Computed values

HSE06 gives a single O vacancy near where noncrystalline Al2O3 meets the (11-20) face of ZnO (d = 3.8 Å from interface 1 into ZnO, NN: 4 Zn) (remark: one site in one model) a total spin moment in charge state 0 of 0.00 μ_B and a shortest Zn-Zn distance across the vacancy in charge state 0 of 2.86 Å. HSE06 gives an N dangling bond (backed by two Si) with added F near the interface of Si3N4 on the polar faces of Al0.25Ga0.75N (a-Si3N4/Al0.25Ga0.75N(000-1) N-face, interface 2, 1.8 Å into the a-Si3N4) (remark: one site in one model; the passivant doesn't stay bonded at the defect; the defect moves or rebonds away from this site) a total spin moment in charge state -2 of 0.00 μ_B, a F–Si bond length, the shortest bond of the F atom, in charge state -2 of 1.717 Å and a q_IAO(F), charge state -2 of -0.54 e. HSE06 predicts that an N vacancy with added H and F near the interface of Si3N4 on the polar faces of GaN (a-Si3N4/GaN(0001) Ga-face, interface 1, 1.2 Å into the a-Si3N4) (remark: one site in one model) has a total spin moment in charge state 0 of 1 μ_B and a max. Hirshfeld spin per atom (Ga, q = 0) of 0.23 μ_B. HSE06 predicts that a Ga vacancy near the interface of SiO2 on the polar faces of Al0.25Ga0.75N (0.8 Å into the Al0.25Ga0.75N from interface 1, the metal face, (0001), of Al0.25Ga0.75N against SiO2, at a site bonded to 3 N + 1 O) (remark: one site in one model) has a total spin moment in charge state +1 of 2 μ_B, a shortest N-N distance across the vacancy in charge state +1 of 1.26 Å and a max. Hirshfeld spin per atom (N, q = +1) of 0.98 μ_B. HSE06 gives Si_C near the nitrided SiO2/4H-SiC(11-20) interface (4-fold Si-coordinated site in 4H-SiC, 6.8 Å away from interface 2) (remark: one site in one model) a total spin moment in charge state 0 of 0.00 μ_B, a length of the shortest bond formed by the Si atom, with Si, in the 0 charge state of 2.149 Å and a q_IAO(Si), charge state 0 of -0.26 e. HSE06 predicts that O-site N with added F close to the a-HfO2/a-In2O3 interface (depth in a-In2O3 = 0.6 Å, relative to interface 1) (remark: one site in one model; the defect moves or rebonds away from this site; its depth differs with its charge) has a total spin moment in charge state +4 of 0.00 μ_B. HSE06 gives the oxygen vacancy with added NH near the interface of monoclinic HfO2(001) on amorphous SiO2 (depth in a-SiO2 = 6.2 Å, relative to interface 1) (remark: one site in one model) a total spin moment in charge state 0 of 0.00 μ_B. HSE06 gives an O vacancy near the interface of nitrided SiO2 on Si(001) (4.0 Å into the amorphous SiO2 from interface 1, at a site bonded to 2 Si) (remark: one site in one model) a total spin moment in charge state 0 of 0.00 μ_B and a shortest Si-Si distance across the vacancy in charge state 0 of 2.45 Å. rev-vdW-DF2 on r2SCAN+rVV10 geometries gives one Br atom on suspended h-BN monolayer with a four-atom hole around a removed N and its three neighbours, 6 rim dangling bonds each capped by one H (activated complex for permeation) a total magnetic moment μ_tot (spin contribution) of 1 μ_B. HSE06 gives a Si dangling bond (backed by three Si, a centre of the Pb family) with N in place of the Si near the interface of SiO2 on strained Si0.75Ge0.25(110), lattice-matched in-plane to Si (in the Si0.75Ge0.25, 1.0 Å away from interface 1) (remark: one site in one model) a total spin moment in charge state -2 of 0.00 μ_B, a N–Si bond length, the shortest bond of the N atom, in charge state -2 of 1.644 Å and a q_IAO(N), charge state -2 of -1.12 e. HSE06 gives extra In atom at an interstitial site near the amorphous Al2O3/amorphous InGa3Zn2O8 interface (interface 1, 1.7 Å into a-InGa3Zn2O8, charge +3: bonded to 5 O, charge +1: bonded to 3 O + 1 Zn) (remark: one site in one model) a total spin moment in charge state +1 of 0.00 μ_B, an In–O bond length, the shortest bond of the In atom, in charge state +1 of 2.136 Å and a q_IAO(In), charge state +1 of 0.45 e. HSE06 gives an O vacancy with added N near the interface of Al2O3 on In0.5Ga0.5As(110) (0.3 Å into the amorphous Al2O3 from interface 1, the upper (110) face of In0.5Ga0.5As against Al2O3) (remark: one site in one model) a total spin moment in charge state +2 of 1 μ_B, a N–Al bond length, the shortest bond of the N atom, in charge state +2 of 1.884 Å, a q_IAO(N), charge state +2 of -0.91 e and a max. Hirshfeld spin per atom (As, q = +2) of 0.70 μ_B.